Computed values

HfTi2Mo2N5 (#160)
functional: SevenNet-l3i5 (machine-learned potential)
volume per atom: 10 Å³ per atom

YHfTaO6 (#163)
functional: SevenNet-l3i5 (machine-learned potential)
heat of formation: -3.3 eV atom⁻¹